First-principles data

With LDA, we obtain for Na2BiSbO6 (#146) (remark: doubtful: it includes the strain energy of another functional's geometry) an energy of mixing from NaSbO3 and NaBiO3 in the R-3 structure of 2.041 meV/atom.